Simulation summary

formula	space group	case	theory	result	expt.
Mo$_8$InLa$_{15}$O$_{48}$	Cm	-	DFT-HSE06	volume 16.1 Å³/atom	-
SrO$_2$	I4/mmm	-	DFT-r2SCAN	density 4.76 g/cm³; energy above competing phases 9 meV/atom; cohesive energy 4.58 eV/atom	density 4.71 g/cm³ (tetragonal, X-ray density)
ilmenite KSbO$_3$	-	(0001) face	the study of adsorption in HSE06 (starting from r2SCAN's structures)	adsorption energy of OH by HSE06 2.43 eV	-
RhHfSi	Pnma	(101) face	DFT-r2SCAN	work function 3.78 eV	-
Ca2V2O7	P-1	neutral V vacancy, V-rich	DFT-r2SCAN	formation energy 11.45 eV	-
Nb$_4$MnLi$_3$O$_{12}$	P1	-	DFT-r2SCAN	magnetic moment 0.20 μB/atom	-
Sc	Fm-3m	-	r2SCAN+rVV10	formation energy 0.07 eV/atom	-
Ag$_3$PS$_4$	Pmn2$_1$	-	r2SCANh	magnetic moment 0.00 μB/atom	-
Ni$_3$CoSi$_4$	Pm	-	DFT-r2SCAN	density 6.12 g/cm³; energy above competing phases 6 meV/atom; cohesive energy 5.12 eV/atom; states at Fermi level 0.25 per eV per atom	-
SnIn$_6$Pd$_2$Ce	I4/mmm	(001) face	RPBE	adsorption energy of CO by RPBE -0.86 eV; adsorption energy of COOH by RPBE -0.90 eV; adsorption energy of CO less that of COOH by RPBE 0.04 eV	-
Fe$_2$Ge$_3$O$_8$	C2/m	-	DFT-HSE06	calculated band gap 2.45 eV	-
Hf$_4$InN$_3$	P6$_3$/mmc	-	DFT-r2SCAN	calculated band gap 0.00 eV	-
Al$_8$Mg$_7$PbO$_8$N$_8$	P1	-	DFT-HSE06	calculated band gap with spin-orbit coupling 3.63 eV; density 3.77 g/cm³; energy above competing phases 155 meV/atom	-
Sc$_4$SeS$_2$	R-3m	-	DFT-r2SCAN	formation energy -1.73 eV/atom	-
HfTa2B4	Immm	-	DFT-r2SCAN	magnetic moment 0.00 μB/atom	-
RhCa$_5$	Pnma	-	DFT-r2SCAN	shear modulus 14 GPa; Young's modulus 35 GPa	-